First-principles data

Na₃VCl₆ (sodium vanadium chloride) (C2)
functional: r2SCAN+U+rVV10 shifted to the HSE06 gap
refractive index extrapolated to infinite wavelength: 1.68
ε_inf: 2.83
refractive index n (λ = 589 nm): 1.72
long-wavelength refractive-index anisotropy: 0.011
birefringence at a wavelength of 589 nm: 0.011
Abbe number V_d: 28